## ruthenium monoaluminide (space group Pm-3m), using the RuSi cell parameters
r2SCAN meta-GGA results
density of states within about 0.2 eV of the Fermi level: 0.685 states/eV per atom
mean Fermi velocity: 6.293 10⁵ m/s
Drude plasma energy (mean over directions): 8.481 eV
resistivity times mean free path, ρλ (mean over directions): 5.351 10⁻¹⁶ Ω m²

## AlTi2C MAX phase
r2SCAN meta-GGA results
density of states within about 0.2 eV of the Fermi level: 0.324 states/eV per atom

## D022 Pd3Nb
LDA (VWN) results
density of states within about 0.2 eV of the Fermi level: 0.469 states/eV per atom
mean Fermi velocity: 4.582 10⁵ m/s

## lanthanum ruthenium silicide LaRuSi (space group P4/nmm)
DFT (PBEsol) results
density of states within about 0.2 eV of the Fermi level: 0.724 states/eV per atom
Drude plasma energy (mean over directions): 3.582 eV
Drude plasma energy (in the basal plane): 3.334 eV
Drude plasma energy (along c): 4.032 eV
resistivity times mean free path, ρλ (mean over directions): 14.94 10⁻¹⁶ Ω m²
resistivity times mean free path, ρλ (in the basal plane): 17.07 10⁻¹⁶ Ω m²

## β-elemental tin, ε_biax = -2.4% in the (001) plane, all other strains zero
revPBE results
density of states within about 0.2 eV of the Fermi level: 0.427 states/eV per atom
mean Fermi velocity: 13.43 10⁵ m/s

## B19 MoIr (space group Pmma)
DFT (PBEsol) results
remark: doubtful: the average over energy may be far from the value at the Fermi level itself, and can even change the other way
density of states within about 0.2 eV of the Fermi level: 0.668 states/eV per atom

## L12 Pd3La (space group Pm-3m)
DFT-LDA results
density of states within about 0.2 eV of the Fermi level: 0.241 states/eV per atom
mean Fermi velocity: 7.320 10⁵ m/s
shear modulus (Hill average): 55.23 GPa
Young's modulus (Hill average): 146.9 GPa
elastic constant C11: 206.5 GPa
elastic constant C12: 113.0 GPa

## Ag-Cu-Ti compound AgCuTi (space group P3m1)
WC results
density of states within about 0.2 eV of the Fermi level: 0.832 states/eV per atom
mean Fermi velocity: 3.363 10⁵ m/s